DFT results

InTiO$_{3}$ (C2/m) / r2SCAN+U / enthalpy of formation: -2.6 eV per atom